Formula, Space group, System, Theory, Remark, Result
chalcopyrite CuAlSe2, -, "Ir_{Al}, 1/10 substitution", HSEsol, -, net spin moment of the cell 2 μB; largest spin moment on one atom 1.052 μB
ordered GaSe0.5S0.5, #166, "Cl_{S}, 1/8 substitution", r2SCAN+D3(BJ), "doubtful: the moment doesn't fit the electron count, so bands are partly filled on this k-mesh", net spin moment of the cell 0.778 μB; largest spin moment on one atom 0.050 μB
Rb2MgMnF6, #225, "Ca_{Mg}, 1/4 substitution", mBEEF, -, net spin moment of the cell 20 μB; largest spin moment on one atom 4.653 μB
LiAgCl2, #122, "Va_{Li}^0, 32-site supercell", PBEsol, -, net spin moment of the cell 0.936 μB; largest spin moment on one atom 0.105 μB
ordered In0.625Ga0.375Se0.625S0.375, #156, "Hg_{Ga} (site 2 of 3), 16.7% Hg doping", r2SCAN+D3(BJ), doubtful, net spin moment of the cell 0.102 μB; largest spin moment on one atom 0.034 μB
SrFe2OSe2, Pmmn, "P substituting for Se, 1 in 8", r2SCAN+rVV10, not the ground state, net spin moment of the cell 32.95 μB; largest spin moment on one atom 3.396 μB
Bi6O3GeS5, #8, large pair separation, rVV10, "doubtful: the moment doesn't fit the electron count, so bands are partly filled on this k-mesh", net spin moment of the cell 1.878 μB; largest spin moment on one atom 0.589 μB
UH2O4, #64, "N_{O} (2-fold site), 1/24 substitution", PBEsol+U, -, net spin moment of the cell 1 μB; largest spin moment on one atom 0.352 μB
LiAgGa2S4, #121, "Ge_{Ga}, 1/8 substitution", LDA, doubtful, net spin moment of the cell 0.093 μB; largest spin moment on one atom 0.020 μB
In2CrAlO6, #146, "Si_{Al}, 1/4 substitution", r2SCAN, "doubtful: the moment doesn't fit the electron count, so bands are partly filled on this k-mesh", net spin moment of the cell 12.48 μB; largest spin moment on one atom 2.689 μB
L12 FePd3, Pm-3m, "Au substituting for Pd, 1 in 24", LDA, doubtful, net spin moment of the cell 32.45 μB
NiAl2O4, Fd-3m, "Ge substituting for Al, 1 in 16", r2SCAN, -, net spin moment of the cell 15 μB
Ni2SiO4, #227, "Mn_{Ni}, 1/8 substitution", PBEsol, "doubtful: the moment doesn't fit the electron count, so bands are partly filled on this k-mesh", net spin moment of the cell 18.6 μB; largest spin moment on one atom 4.029 μB
geikielite (MgTiO3), -, "Si_{Mg}, 1/8 substitution", MS1, -, net spin moment of the cell 2 μB; largest spin moment on one atom 0.354 μB
CeMo6S8, #148, "Nb_{Mo}, 1/12 substitution", PBEsol+SOC, doubtful, "net spin moment of the cell 0.133 μB; largest spin moment on one atom 0.125 μB; largest orbital moment on one atom, in size 0.106 μB"
periclase (MgO), -, "As_{Mg}, 1/27 substitution", r2SCAN, -, net spin moment of the cell 1 μB; largest spin moment on one atom 0.366 μB
beta-TeO3, -, "Mn_{Te}, 12.5% Mn doping", MS0, -, net spin moment of the cell 1 μB; largest spin moment on one atom 2.255 μB
HfS2, -, "Nb_{Hf} in a sheet, 1/16 substitution", PBEsol, -, net spin moment of the cell 1 μB; largest spin moment on one atom 0.358 μB
ordered Cd0.4Zn0.6O, #44, "Ag_{Cd}, 1/6 substitution", r2SCAN+D4, -, net spin moment of the cell 1 μB; largest spin moment on one atom 0.315 μB
CaTi2O4-type MgAl2O4, -, "Co_{Mg}, 1/6 substitution", PBEsol, -, net spin moment of the cell 3 μB; largest spin moment on one atom 2.522 μB
ScSi2NbO8, I-4, "neutral F interstitial, 48-atom cell", PBEsol, -, net spin moment of the cell 1 μB; largest spin moment on one atom 0.392 μB
Cs4HgP2, #166, "P_{Hg}^0, 28-site supercell", r2SCAN+rVV10, -, net spin moment of the cell 1 μB; largest spin moment on one atom 0.178 μB
CsRb2YI6, #146, "Va_{Rb}^0 (site 1 of 2), 30-site supercell", SCAN+rVV10, -, net spin moment of the cell 1 μB; largest spin moment on one atom 0.086 μB
Co3Se4O10Cl2, #12, "Cu_{Co} (site 2 of 2), 1/6 substitution", r2SCAN, -, net spin moment of the cell 16 μB; largest spin moment on one atom 2.659 μB